DFT results

LDA predicts that an ultrathin sheet of BN in Fmm2, No. 42 (N = 3 layers) has a cleavage energy of 0.15 J/m2.
PET-MAD-S 1.6+D3(BJ) (machine-learned potential) predicts that a sheet of tetradymite-type Sb2SeTe2 in R-3m (2 layers) has a cleavage energy of 0.35 J/m2.
LDA predicts that an ultrathin sheet of ordered In0.5Ga0.5S in R3m, No. 160 (N = 4 layers) has a cleavage energy of 0.19 J/m2.
MACE-MPA-0+D3(BJ) (machine-learned potential) gives a sheet of Bi2O2BrCl in Imma (1 layer) a cleavage energy of 0.35 J/m2.